DFT results

clean (110)-oriented molybdenum surface, recoil ejection of Mo from the surface, kick along the outward normal to the Mo atom, which has 10 Mo-Mo bonds to the surface and is outermost, 0.84 nm² cell at 0 K, one trajectory after a recoil of 8.041 eV by r²SCAN molecular dynamics -> F_restoring on Mo at t = 14.4 fs 2.75 eV/Å, F_restoring on Mo at t = 26.79 fs 2.40 eV/Å, F_restoring on Mo at t = 43.26 fs 2.31 eV/Å, F_restoring on Mo at t = 62.05 fs 2.06 eV/Å, F_restoring on Mo at t = 80.08 fs 1.90 eV/Å, F_restoring on Mo at t = 105.96 fs 1.46 eV/Å